First-principles data

When Mg2SnGeP4 [I-4] is calculated with HSE06 hybrid DFT, the computed band gap is 2.25 eV.

We ran r2SCAN, of the electrons alone, at long wavelengths on RbNaO [P4/nmm, no. 129] and found that its birefringence is 0.024 and its refractive index is 1.764.

We ran r2SCAN+rVV10 on CuInSnSe4 [I-4, no. 82] and found that its magnetic moment is 0.00 μB/atom.

We ran Boltzmann equation in r2SCAN+rVV10 on BiSb [R3m, no. 160] (remark: without scattering by electrons) and found that its ratio of the best direction's lattice thermal conductivity to the worst's at 300 K by the Boltzmann equation in r2SCAN is 1.73, its lattice thermal conductivity in r2SCAN with dispersion forces at 300 K in the worst direction is 3.118 W/(m K) and its mean lattice thermal conductivity at 300 K by the Boltzmann equation in r2SCAN is 4.64 W/(m K).

When the (102) surface of Al2BiAs [I-42d, no. 122] is calculated with r2SCAN+rVV10, the surface energy is 0.74 J/m2.

When SrMg2Bi2 [P-3m1, no. 164] is calculated with HSE06 hybrid DFT, the computed band gap is 1.13 eV.

We ran r2SCAN meta-GGA on Ag2CdSiSeS3 [Cm, no. 8] and found that its electronic permittivity is 6.20.

We ran r2SCAN meta-GGA on LaCd6 [I4/mmm, no. 139] (ISPIN = 1) and found that its formation energy is -0.22 eV/atom.

We ran HSE06 with spin-orbit coupling on α-ZnP2 and found that its share of Rashba's pattern in the conduction edge's spins in HSE06 is 0.00 %.

We ran HSE06 hybrid DFT on SbAsSe3 [Pnma, no. 62] and found that its mean hole mass within the layers in HSE06 is 0.52 mₑ.

When Mg2GeSiP4 [I-4, no. 82] is calculated with r2SCAN meta-GGA, the formation energy is -0.46 eV/atom.

When TaPt2 [Immm, no. 71] is calculated with r2SCAN meta-GGA, the magnetic moment is 0.00 μB/atom.

When SrLa2Se4 [I-42d, no. 122] (temperature: 600, carriers: electrons, doping: 19) is calculated with AMSET, without screening, in r2SCAN with spin-orbit coupling, the mobility of electrons at 600 K by AMSET is 4 cm²/(V s), the Seebeck coefficient with 10¹⁹ electrons per cm³ at 600 K by AMSET is -458 μV/K and the peak power factor with electrons at 600 K by AMSET is 6.9 μW/(cm K²).

We ran r2SCAN+rVV10 on SmCrS3 [Pnma, no. 62] and found that its volume is 18.6 Å³/atom.

When TiMn2Ga5 [I4/mmm] is calculated with r2SCAN meta-GGA, the magnetic moment is 0.75 μB/atom.

We ran Boltzmann equation in r2SCAN on CaLaFeTaO6 [Pc, no. 7] (remark: without scattering by spins) and found that its ratio of the best direction's lattice thermal conductivity to the worst's at 300 K by the Boltzmann equation in r2SCAN is 1.38, its lattice thermal conductivity in its worst direction at 300 K by the Boltzmann equation in r2SCAN is 2.35 W/(m K) and its mean lattice thermal conductivity in r2SCAN at 300 K is 2.78 W/(m K).

When PdZrF6 [R-3] is calculated with r2SCAN meta-GGA, the computed band gap is 2.55 eV.

When AgMnVO4 [Pnma, no. 62] is calculated with r2SCAN+U, the magnetic moment is 0.00 μB/atom.

When the (010) surface of IrSbS [Pca2_1, no. 29] is calculated with r2SCAN+rVV10, the surface energy is 1.14 J/m2.

We ran r2SCAN+rVV10 on GdPt2Si2 [P4/nmm, no. 129] (remark: the magnetic order is undecided) and found that its magnetic moment is 0.00 μB/atom.

When the (011) surface of Rb2PtO2 [Immm] is calculated with r2SCAN meta-GGA, the ionization potential is 1.14 eV.

When BaZn [Pnma] is calculated with r2SCAN meta-GGA, the spread of the superconducting gap over the Fermi surface in r2SCAN is 55 %, the coherence length without defects in r2SCAN is 113 nm, the London penetration depth without defects in r2SCAN is 101 nm, the product of λ and the phonons' mean square energy in r2SCAN is 50 meV² and the logarithmic mean energy of the phonons that couple in r2SCAN is 6.4 meV.

When YB12 [Fm-3m, no. 225] is calculated with r2SCAN meta-GGA, the density is 3.46 g/cm³, the energy above competing phases is -13 meV/atom, the cohesive energy is 6.27 eV/atom and the states at Fermi level is 0.07 per eV per atom. In the lab, YB12 (Fm-3m) shows a density of 3.44 g/cm³ (cubic, theoretical (X-ray) density).

When the (021) surface of BiReO4 [Cmcm, no. 63] is calculated with r2SCAN meta-GGA, the surface energy is 1.03 J/m2.